crystal & symmetry & case & experiment & theory & remark & result \\
\hline
tetragonal MgZn$_2$S$_2$Se & I$\bar{4}$m2, #119 & - & - & TASK & - & electron effective mass 0.25 mₑ \\
tetragonal BeNa$_2$SnS$_4$ & I$\bar{4}$, #82 & - & - & GGA-PBEsol & - & volume per atom 22 Å³/atom \\
orthorhombic CClF$_3$ & Cmc2$_1$, #36 & - & - & rVV10 & - & volume per atom 16 Å³/atom \\
B3 BeTe & - & +1.5% biaxial strain in the (111) plane & unstrained BeTe (F-43m): band gap = 2.8 eV (indirect) & GLLB-SC & - & calculated electronic band gap 3.1 eV \\
epsilon-TiO & - & -0.8% biaxial strain in the (10-10) plane & - & PET-MAD-S 1.6 (machine-learned potential) & without LO-TO splitting & highest-frequency Γ mode without LO–TO splitting 600 1/cm \\
cubic NbV$_2$ & Fd$\bar{3}$m, #227 & - & - & HSE & - & E$_{form}$ -0.1 eV per atom \\
rhombohedral Ca$_2$BiTaO$_6$ & R$\bar{3}$, #148 & - & - & SevenNet-0 (machine-learned potential) & - & E$_{form}$ -2.6 eV per atom \\
monoclinic La$_4$SnGe$_3$ & Cm, #8 & - & - & HSE12s & - & calculated electronic band gap 0.0 eV \\
trigonal CaInFeF$_6$ & P3m1, #156 & - & - & r²SCAN & doubtful & electron effective mass 6.99 mₑ \\
tetragonal Mg$_2$TeH$_2$ & I4/mmm, #139 & - & - & PET-MAD-S 1.6 (machine-learned potential) & - & lowest ω$_{opt}$(Γ) (< 0 if imaginary) 86.77 1/cm \\
monoclinic Be$_2$Zn$_3$CdSe$_2$Te$_4$ & C2, #5 & +1% uniaxial strain along [100] & - & PET-OMat-S (machine-learned potential) & without LO-TO splitting & highest-frequency Γ mode without LO–TO splitting 449 1/cm \\
In2As2STe5 & R3m & - & - & r2SCAN+rVV10 & - & ρ 6.190 g/cm^3; mean distance to the closest neighbouring atom 2.822 Å; length of lattice vector a 4.087 Å; c-axis lattice parameter 58.40 Å; mean first-shell distance ⟨R⟩ for the In site 2.844 Å \\
hexagonal Zr$_2$Ag$_2$AlGa & P$\bar{6}$m2, #187 & - & - & HSE & - & near-Fermi-level density of states (DOS, window half-width ≈ 0.4 eV) 0.488 states/eV per atom \\
brownmillerite Sr$_2$In$_2$O$_5$ & - & +1% uniaxial strain along [001] & - & r²SCAN & - & longest In–neighbour distance in the first coordination sphere 2.257 Å; mean transverse strain ε$_{trans}$ -0.276 % \\
rhombohedral BaCrF$_6$ & R$\bar{3}$m, #166 & -0.5% biaxial strain in the (0001) plane & - & r2SCAN+rVV10 & doubtful: the run may have ended in a false, metastable or unconverged electronic or spin state & near-Fermi-level density of states (DOS, window half-width ≈ 0.2 eV) 0.626 states/eV per atom; DOS spin polarization near E$_F$ 100 % \\
orthorhombic Ta$_2$Pd & Fmmm, #69 & - & - & HSE & - & volume per atom 17 Å³/atom \\
Ti4InSiC2 & P-6m2 & - & - & GGA-PBEsol & - & elastic stiffness coefficient c$_{33}$ 296.4 GPa; elastic stiffness coefficient c$_{44}$ 117.6 GPa; ν$_{VRH}$ 0.204; polycrystalline longitudinal elastic wave velocity v$_l$ 7.522 km/s; polycrystalline shear wave velocity 4.589 km/s; Debye temperature from elastic wave velocities 631.8 K \\
hcp Ag & P63/mmc & +4.5% shear strain between [0001] and [11-20] & - & LDA & - & near-Fermi-level density of states (DOS, window half-width ≈ 0.2 eV) 0.277 states/eV per atom; average Fermi velocity 13.18 10⁵ m/s; total energy per atom referenced to zero strain 2.146 meV/atom; τ 1.242 GPa \\
tetragonal ZrTiAu & I4mm, #107 & - & - & r2SCAN+SOC & - & E$_{form}$ -0.4 eV per atom \\
MgGd3O & Pm-3m & - & - & HSE & not the ground state; without LO-TO splitting & highest-frequency Γ mode without LO–TO splitting 309 1/cm \\
KHfF5 & Immm & - & - & BLYP+U & doubtful & electron effective mass 2.75 mₑ \\
hexagonal Hf$_2$Nb$_2$Al$_3$ & P6/mmm, #191 & - & - & GGA-PBEsol & - & E$_{form}$ -0.2 eV per atom \\
CuAl2-type In$_2$Cu & - & - & - & r²SCAN & - & E$_{form}$ 0.0 eV per atom \\
TiGeO4 & P2/c & - & - & TASK & - & calculated electronic band gap 3.3 eV \\